{"formula": "unsupported 5-cation-layer HfO2 (111) slab cleaved from the monoclinic P21/c phase", "case": "H2O coverage of 2 per 49 Å² on each side", "xc": "LDA on r²SCAN+rVV10 geometries", "remark": "not checked against measurements; sensitive to the arrangement of H", "magnitude of the difference between its faces' vacuum levels [eV]": 0.00}
{"formula": "unsupported 6-cation-layer Hf0.5Zr0.5O2 (100) slab cleaved from the monoclinic P21/c phase", "case": "ordering: alternating Hf/Zr planes, surface substitution: O → NH, 2 per face per cell, cell area: 27 Å²", "xc": "PBEsol on r²SCAN+rVV10 geometries", "remark": "not checked against measurements; sensitive to the arrangement of H", "magnitude of the difference between its faces' vacuum levels [eV]": 0.00}